Computed values

An O atom (bonded to H and O, and to Al of the surface) of intact adsorbed H2O2 on bare NiAl(110) (coverage 1.08 per nm²) was studied in r2SCAN ΔSCF on r2SCAN+rVV10 geometries (remark: not checked against measurements; at best metastable, as a reacted form is lower), where its O 1s CLS (ref. O bonded to H and O in gaseous H2O2, work function of the adsorbate-free surface added) equals -2.70 eV, its initial-state part of the O 1s shift (relative to O bonded to H and O in gaseous H2O2, after adding the adsorbate-free surface's work function) equals 2.00 eV and its final-state (screening) part of the O 1s shift (relative to O bonded to H and O in gaseous H2O2, after adding the adsorbate-free surface's work function) equals -4.70 eV.
An O atom (of a hydroxyl; neighbours Ga at 1.87 Å (which has 4 O), Zn at 1.93 Å (4 O); H at 1.012 Å; 1.01 Å from the defect) at interstitial H (charge +1; as a hydroxyl; nearest metals Zn at 2.3 Å, Ga at 2.4 Å, Ga at 2.7 Å, Zn at 2.9 Å and Zn at 3.1 Å) in amorphous InGaZnO_x (In/Ga/Zn molar ratio 1/1/2) was studied in HSE06 ΔSCF on r2SCAN geometries (remark: a learned potential made the glass; includes a lasting rearrangement of the glass; without the cell's charged background, about 0.2 eV higher per unit of positive charge), where its XPS chemical shift ΔE_b of the O 1s level relative to its mean in the defect-free film equals 1.47 eV.
An O atom (neighbours Ga at 1.83 Å (which has 4 O), In at 2.11 Å (6 O), In at 2.12 Å (5 O); 2.74 Å from the defect) at an O vacancy holding one H (charge +1; as H on metal; the missing O was bonded to 2 In and 1 Ga; nearest metals Ga at 1.7 Å, In at 2.1 Å, In at 2.8 Å, Ga at 3.1 Å and Ga at 3.2 Å) in a-InGaO (In:Ga = 1:1) was studied in LAK ΔSCF on r2SCAN geometries (remark: not checked against measurements; a learned potential made the glass; without the cell's charged background, about 0.2 eV higher per unit of positive charge), where its XPS chemical shift ΔE_b of the O 1s level relative to its mean in the defect-free film equals 0.05 eV.
Within HSE06 ΔSCF, an O atom (bonded to 2 Si at 1.65 to 1.66 Å with an angle of 149°; 4.1 Å from the defect's centre; 0.2 Å into the Si0.75Ge0.25 from the interface) at interstitial H (charge -1; 0.5 Å into the Si0.75Ge0.25 from the interface) in a stack of SiO2/strained-Si0.75Ge0.25(001) (in-plane lattice constant of Si) (remark: atoms' shifts narrowly missed their lab check; one small model of the interface; the alloy is an ordered stand-in) is found to have a ΔBE (O 1s, same atom, with defect minus without) of -0.36 eV.
An O atom (neighbours Zn at 1.95 Å (which has 4 O), Zn at 2.02 Å (4 O), In at 2.14 Å (5 O), In at 2.35 Å (5 O)) in amorphous In-Ga-Zn oxide (In:Ga:Zn = 2:1:3) (defect-free, quenched sample 2) was studied in HSE06 ΔSCF on r2SCAN geometries (remark: not checked against measurements; a learned potential made the glass), where its XPS chemical shift ΔE_b of the O 1s level relative to its mean in the defect-free film equals 0.36 eV.
Within LAK ΔSCF on r2SCAN geometries, an O atom (neighbours Ga at 1.83 Å (which has 5 O), In at 2.09 Å (5 O), In at 2.10 Å (5 O); 3.17 Å from the defect) at an O vacancy holding one H (charge +1; as H on metal; the missing O was bonded to 4 In; nearest metals In at 2.0 Å, In at 2.3 Å, In at 2.4 Å, In at 2.4 Å and In at 3.4 Å) in amorphous InGaZnO_x (In/Ga/Zn molar ratio 3/1/2) (remark: not checked against measurements; a learned potential made the glass; the structure isn't a minimum in HSE06; includes a lasting rearrangement of the glass; without the cell's charged background, about 0.2 eV higher per unit of positive charge) is found to have a XPS chemical shift ΔE_b of the O 1s level relative to its mean in the defect-free film of -0.16 eV.
An O atom (bonded to 3 Al at 1.77 to 1.97 Å; 2.8 Å from the defect's centre; 2.6 Å into the amorphous Al2O3 from the interface) at an O vacancy (charge 0; 4.2 Å into the amorphous Al2O3 from the interface) in a stack of all-amorphous Al2O3-on-In3GaZn2O8 stack was studied in PBEsol ΔSCF on HSE06 geometries (remark: atoms' shifts narrowly missed their lab check; one small model of the interface), where its ΔBE (O 1s, same atom, with defect minus without) equals 1.22 eV, its initial-state term of ΔE_B(O 1s) relative to the same atom in the defect-free model equals 1.32 eV and its final-state relaxation contribution to the O 1s BE shift vs. the same atom with no defect equals -0.10 eV.
Within HSE06 ΔSCF on r2SCAN+rVV10 geometries, an O atom (in C2H3O2; bonded to C, and to Hf of the surface; one of 2 alike) of reacted acetic acid (split into C2H3O2 (on Hf) and H (on O)) on amorphous HfO2 with a surface fluorine density of 6.7 nm⁻² (adsorbed at a surface density of 0.84 × 10¹⁴ per cm²) (remark: not checked against measurements; one small patch, and a learned potential made the glass; the surface is metastable, as it has a lower form; other products may be lower) is found to have an O 1s core-level shift (CLS) from the line of O bound to C in gas-phase AcOH of -0.33 eV.
An O atom (neighbours Ga at 1.86 Å (which has 4 O), Ga at 2.02 Å (5 O), In at 2.24 Å (6 O), In at 2.37 Å (5 O); 3.37 Å from the defect) at an O vacancy (charge 0; the missing O was bonded to 2 Ga and 1 Zn; nearest metals Zn at 1.5 Å, Ga at 1.5 Å, Ga at 2.6 Å, In at 3.3 Å and In at 3.8 Å) in reduced-density amorphous InGaZnO4 (ρ = 5.24 g cm⁻³) was studied in HSE06 ΔSCF on r2SCAN geometries (remark: not checked against measurements; a learned potential made the glass; includes a lasting rearrangement of the glass), where its XPS chemical shift ΔE_b of the O 1s level relative to its mean in the defect-free film equals -0.12 eV.
Within HSE06 ΔSCF, an O atom (bonded to 3 Hf at 2.08 to 2.21 Å; 0.8 Å into the amorphous HfO2 from the SiO2/HfO2 interface nearest the channel's lower face) in a stack of HfO2/SiO2 on Si(110) (remark: atoms' shifts narrowly missed their lab check; one small model of the interface; includes this model's interface dipole) is found to have an O 1s binding energy shift with respect to the average peak position within the amorphous SiO2 on the upper surface of the channel of -1.47 eV.
An O atom (bonded to 1 H at 1.02 Å, 1 Ti at 2.02 Å and 1 Zr at 2.06 Å; bonded to the added H; 2.0 Å into the monoclinic ZrO2(010) from the electrode's outer plane) at H on O's site (2.0 Å into the monoclinic ZrO2(010) from the electrode's outer plane) in a stack of monoclinic ZrO2(010) between TiN(001) electrodes with 5.5 more O per nm² was studied in r2SCAN ΔSCF (remark: atoms' shifts narrowly missed their lab check; one small model of the interface; includes a wider rearrangement of the stack; atoms move off their sites; the shift's zero is unsure by a few tenths of an eV), where its O 1s BE shift (zero at the mean line of defect-free monoclinic ZrO2(010), 3–5.5 Å from the metal) equals 0.44 eV.
Within HSE06 ΔSCF, an O atom (bonded to 2 Si at 1.61 to 1.64 Å with an angle of 149°; 2.0 Å from the defect's centre; 0.3 Å into the amorphous SiO2 from the interface) at a regular Si-Si bond with added 2 H (charge 0; 1.3 Å into the Si from the interface) in a stack of nitrided SiO2 on Si(001) (remark: atoms' shifts narrowly missed their lab check; one small model of the interface) is found to have a ΔBE (O 1s, same atom, with defect minus without) of 0.16 eV.